First-principles data

formula	space group	functional	remark	calculated optical absorption onset relative to E_g [eV]	direct absorption onset at α = 10 μm⁻¹ [eV]	coefficient of direct absorption for 589 nm light [per μm]	maximum theoretical PV efficiency for a 0.5-micrometer-thick absorber (direct absorption only) [%]
SiTeCl	C2/m	r2SCAN+rVV10 shifted to the HSE06 gap	-	0.82	3.52	0.00	4.5
NpPb2Rb3S6	C2/m	r2SCAN+rVV10 shifted to the HSE06 gap	-	0.08	2.34	7.0	28.7
cobalt(II) metavanadate	P21/c	r2SCAN+U shifted to the HSE06 gap	-	0.01	2.75	0.00	10.0
HoNd2Na3Se6	C2/m	r2SCAN+rVV10 shifted to the HSE06 gap	4f levels left out	0.81	3.44	0.00	1.6
Ag2BiAlSe4	Pmn21	r2SCAN+rVV10 shifted to the HSE06 gap	-	0.53	2.32	3.7	16.1
PuLi3Se3	R-3	r2SCAN shifted to the HSE06 gap	-	0.09	4.05	0.00	7.7
Sr3ScAl2O8	C2/c	r2SCAN shifted to the HSE06 gap	-	0.22	2.81	0.00	12.5
ZrBi3K3S8	R-3m	r2SCAN+rVV10 shifted to the HSE06 gap	-	0.30	2.87	0.00	5.8
TiNa3Cl7	Cm	r2SCAN+rVV10 shifted to the HSE06 gap	-	0.07	2.87	0.00	8.0
Ag6Au2Se3S	C2	r2SCAN shifted to the HSE06 gap	-	0.16	1.65	21	26.3
SnHfSe3	P21/m	r2SCAN+rVV10 shifted to the HSE06 gap	-	0.21	1.86	23	6.1
In3IBr2	I4/mmm	r2SCAN+rVV10 shifted to the HSE06 gap	-	0.14	2.51	3.7	26.9
CsCmTe2	P63/mmc	r2SCAN+rVV10 shifted to the HSE06 gap	-	0.14	2.75	0.77	18.9
V2SnTl3F9	P-3m1	r2SCAN+U shifted to the HSE06 gap	-	0.04	4.51	1.1	18.6
Li5GeP3	P21/c	r2SCAN shifted to the HSE06 gap	-	0.51	2.40	2.8	15.9
HgGa2Te2S2	C2	r2SCAN+rVV10 shifted to the HSE06 gap	-	0.32	2.73	2.6	23.0